Simulation summary

Pt2Hf7N6 in P63/mmc, #194
functional: r2SCAN meta-GGA
cell volume per atom: 14.1 Å³ per atom

Zn2PI in I-42d, #122
functional: the study of doping limits (r2SCAN, against HSE06's band edges)
p-type Fermi-level pinning energy above the valence-band maximum: 0.54 eV
n-type dopability limit below the conduction-band minimum (CBM): 0.92 eV
doping limit (lesser of n-type and p-type): 0.54 eV